Calculated properties

Q: What does rev-vdW-DF2 give for cyclo[CH(O)CHCHCHCH] adsorbed on Rh(211)?
A: The net Bader charge on the adsorbate is -0.48 e, the work function change on adsorption (one adsorbate per 1.07 nm²) is -0.55 eV and the highest harmonic wavenumber of the adsorbate is 3099 cm-1.

Q: What does rev-vdW-DF2 give for SiH3SiH2 on the Si-terminated (10-12) surface of TaSi2 precovered with 9.2 Cl/nm² (slab cell with a surface area of 1.53 nm²) (remark: the surface itself rearranges; the layer rearranges into a higher form than its reference, and a lower one may exist; may include a further rebuilding of the surface; the layer is metastable)?
A: The net Bader charge on the adsorbate is 0.34 e, the work function change on adsorption is -0.36 eV and the highest harmonic wavenumber of the adsorbate is 2185 cm-1.